| Compound | Space group | Case | Theory | Remark | Result |
|---|---|---|---|---|---|
| wurtzite ZnO | P63mc | Cu on Zn's site next to interstitial H, charge +1, spin 1/2, about Cs symmetry, nucleus: Zn with 4 O at 1.96 to 2.02 Å, 3.04 Å from the atom with the most spin, mean of 2 alike | DD-PBE0 on HSE06 geometries | - | quadrupole coupling eQVzz/h of ⁶⁷Zn 7.59 MHz; net spin on the atom (in its Voronoi cell) 0.000 electrons |
| otherwise unpassivated GaN(10-10) surface | - | reaction Ga(CH3)2* + H* → GaCH3* + CH4(g) (elimination from an adsorbed fragment; the group's CH3 leaves with the other site's H) at two bonded surface atoms (Ga-H and N-Ga(CH3)2), 1.32 nm² cell | r²SCAN+rVV10 | - | C-H distance at the transition state (a bond that the reaction forms) 1.53 Å; Ga-C distance at the transition state (a bond that the reaction breaks) 2.19 Å; Ga-H distance at the transition state (a bond that the reaction breaks) 2.11 Å; lower bound on the transition state's imaginary frequency 1303 cm-1 |
| Ni3Si | No. 221 | boron interstitial migration, under 1 bar each of B2H6 and H2, as if the solution stayed dilute and no compound formed | r²SCAN + harmonic transition-state theory | not checked against measurements | log10 of the permeability in atoms/(m s) (100 °C) -3.8; log10 of the permeability in atoms/(m s) (400 °C) 10.4 |
| SiH3Cl(a) → SiH2Cl(a) + H(a) on the Si-terminated (112) face of the tetragonal polymorph of MoSi2 | - | - | rev-vdW-DF2 | not checked against measurements | reaction energy (each species adsorbed separately) -1.08 eV |